Calculated properties

PET-OMat-S (machine-learned potential) gives Ag3BiS3 in R3c (remark: without LO-TO splitting) a maximum zone-center phonon frequency (no LO-TO splitting) of 303 1/cm.

PBE+D3(BJ) predicts that CdTeMoO6 in P-42_1m (under biaxial strain of -1.2% in the (001) plane) (remark: without LO-TO splitting) has a maximum zone-center phonon frequency (no LO-TO splitting) of 929 1/cm.

PET-OMAD-S (machine-learned potential) predicts that Co2HfSi2 in I4/mmm (uniaxial strain ε = +0.8% along [001]) (remark: without LO-TO splitting) has a maximum zone-center phonon frequency (no LO-TO splitting) of 516 1/cm.

AM05 predicts that ThNi2 in Fd-3m (remark: without LO-TO splitting) has a maximum zone-center phonon frequency (no LO-TO splitting) of 252 1/cm.

SevenNet-0 (machine-learned potential) gives Pb2BiVO6 in Amm2 (remark: without LO-TO splitting) a maximum zone-center phonon frequency (no LO-TO splitting) of 801 1/cm.

PET-MAD-S 1.6 (machine-learned potential) gives GaB3N2P2 in Amm2 (remark: without LO-TO splitting) a maximum zone-center phonon frequency (no LO-TO splitting) of 899 1/cm.

PET-MAD-S 1.6 (machine-learned potential) gives CdHg3Se4 in P-43m (remark: without LO-TO splitting) a maximum zone-center phonon frequency (no LO-TO splitting) of 172 1/cm.

PET-OMAD-S (machine-learned potential) predicts that InAl2BP4 in P3m1 (uniaxial strain ε = +0.75% along [0001]) (remark: without LO-TO splitting) has a maximum zone-center phonon frequency (no LO-TO splitting) of 668 1/cm.

DFT (PBE) gives ordered Cd0.5Zn0.5S0.5Se0.5 in Pmm2 ((010)-plane biaxial strain: +2%, cell clamped out of plane) (remark: without LO-TO splitting) a maximum zone-center phonon frequency (no LO-TO splitting) of 241 1/cm.

DFT (PBEsol) predicts that ordered ZnS0.5Te0.5 in P3m1 (remark: without LO-TO splitting) has a maximum zone-center phonon frequency (no LO-TO splitting) of 309 1/cm.

PBEsol+D3(BJ) predicts that Au4OS in P-43m (remark: without LO-TO splitting) has a maximum zone-center phonon frequency (no LO-TO splitting) of 590 1/cm.

GFN1-xTB (tight binding) predicts that a two-dimensional (2D) nanosheet of MoS2 (uniaxial Δa/a0 = -2%, with a the shortest lattice vector) (remark: without LO-TO splitting) has a maximum zone-center phonon frequency (no LO-TO splitting) of 414 1/cm.